β-Si3N4(0001) surface with 6.0 NH2/nm² and 6.0 NH/nm², reaction N-SiH(NMe2)2* + NH2 → N-SiH(NMe2)(NMeCH2)* + NH3 (hydrogen abstraction by a radical; following N-H* + SiH(NMe2)3 → N-SiH(NMe2)2* + HNMe2; the grafted Si is bonded to one NH of the surface), calculated in a cell of 1.50 square nanometers by r2SCAN+rVV10 => slab HOMO energy vs. vacuum after reaction (any gas-phase product removed) -3.14 eV, E_LUMO of the reacted slab vs. vacuum (any gas-phase product removed) -0.96 eV, change in outward dipole moment per cell from the pre-reaction to the post-reaction surface (any gaseous product removed) -0.12 e Å